Calculated properties

Compound  Symmetry  System  Method  Remark  Solute–vacancy binding enthalpy at 0 K (positive when the pair is bound) [eV]
Cu-Al compound CuAl₂  I4/mcm, no. 140  vacancy-mediated migration of Au, on Al's site, paired with a vacancy of Al  optB86b-vdW on r²SCAN geometries  not checked against measurements  0.17
Ti₂CN  I4₁/amd, no. 141  diffusion of Ti-site W via Ti vacancies, an ordered alloy  optB86b-vdW on r²SCAN geometries  not checked against measurements  0.44